Calculated properties

With DFT-HSE06, we obtain for Cs<sub>3</sub>Au<sub>3</sub>P<sub>2</sub> (R-3m) (+2.25% uniaxial strain along [11-20], other dimensions held) (remark: without LO-TO splitting) a highest phonon wavenumber at q = 0 (without LO–TO splitting) of 295 1/cm.
Calculations on Au<sub>4</sub>Co<sub>3</sub> (I4/mmm) with SevenNet-l3i5 (machine-learned potential) yield a V/N of 15.0 A^3/atom.
With PET-OMat-S (machine-learned potential), we obtain for Pb2Fe2OS2F2 (I4/mmm) (-2% biaxial strain in the (001) plane) a min. optical phonon freq. at Γ (imag. as negative) of 39.87 1/cm.
With BEEF-vdW, we obtain for Cd<sub>2</sub>Sn<sub>2</sub>As<sub>2</sub>BiSb (C2) (remark: doubtful: it includes the strain energy of another functional's geometry) a ΔE<sub>mix</sub> vs. I212121 CdSnAsSb and I212121 CdSnAsBi of 0.959 meV/atom.